crystal	space group	functional	real part of the dielectric function at 633 nm	dielectric loss factor ε″ at 633 nm wavelength
Pd8SbTe2	C2/m	r²SCAN	-4.1	16
CsCl-type LiHg	Pm-3m	r²SCAN	-16	16
LaCu2AlSi	P4/nmm	r²SCAN	1.9	15
Cu4La3P4	Immm	r²SCAN	7.9	17
In3CuIr2La3	P-62m	r²SCAN	-4.3	20
CaIr2Zn9	I41/amd	r²SCAN	-8.3	17
AuFeLa2C	P4/mmm	r²SCAN	-1.0	16
In3Tm5	P6_3/mcm	r²SCAN	-2.1	19
V2Ru3Ir3	P-6m2	r²SCAN	13	46
FeLaBN	P4/nmm	r²SCAN	5.5	13
Al2MgLa3	P-3m1	r²SCAN	-0.68	25
Y4CaTe5	I4/m	r²SCAN+rVV10	-0.51	2.3
Ti2Y2Ge2C	I4/mmm	r²SCAN	7.9	19
TlCa7Li2N2	Cmmm	r²SCAN	0.38	5.5
AlGa4Mg	P-6m2	r²SCAN	-25	47
ZnCa	Cmcm	r²SCAN	-11	7.4
Ir2Y3Ge3	Cmcm	r²SCAN	2.3	14
Sn2Ti6Sb	P-62m	r²SCAN	-0.72	13
La3PTe2	Immm	r²SCAN+rVV10	4.2	2.0
GaZn2Rh5Y2	P4/mbm	r²SCAN	-4.4	18
VTi2Zr	P4/mmm	r²SCAN	2.0	18
PtSr2GeN	P2_1/m	r²SCAN	1.5	1.8
Pd5Sc6Ge	Immm	r²SCAN	-4.0	7.0
ZnSc2Si2	C2/m	r²SCAN	5.9	18
Zn3AgSr2Ge4	P-4m2	r²SCAN	4.5	14
Ca6Mg7	R-3m	r²SCAN	-13	4.2
Zn5AgBa2	Cmcm	r²SCAN	-11	14
Ga3Pt4RhLa2	P-4m2	r²SCAN	-4.3	20
PtIr2Sc4	R-3m	r²SCAN	-0.19	28
IrRuMn6	P4/m	r²SCAN	6.5	31
SnHgLi6	R-3m	r²SCAN	-8.8	7.1
AlTa2TiC2	P6_3/mmc	r²SCAN	8.0	24